{"formula": "P2O2Te", "sg": "I4/mmm, no. 139", "xc": "DFT-HSE06", "density of states within about 0.2 eV of the Fermi level [states/eV per atom]": 0.175}
{"formula": "B33 ZrNi", "xc": "DFT (LDA)", "density of states within about 0.2 eV of the Fermi level [states/eV per atom]": 0.685, "mean Fermi velocity [10⁵ m/s]": 3.223}